DFT results

According to PW91, palladium ditelluride (PdTe2) (#205) has a calculated band gap of 0.00 eV. Experimentally, PdTe2 (C6, P-3m1) has a band gap of 0 eV (a metal, no gap).
According to HSE06@PBE, matlockite-type BaFCl (P4/nmm) has a calculated band gap of 6.87 eV.